Compound  Symmetry  Case  experimental value  Theory  Result
Hg2Zn2S3Se  P3m1  -  -  Stillinger-Weber (force field)  cell volume per atom 23.1 A^3/atom
BST50  #225  -3% uniaxial strain along [111]  Ba0.5Sr0.5TiO3 (alloy, Pm-3m): optical gap 3.05 eV (film, spin-coated at 5500 rpm on Si(100), annealed 850 C, reflectance Tauc plot)  HSE06  calculated E_gap 3.19 eV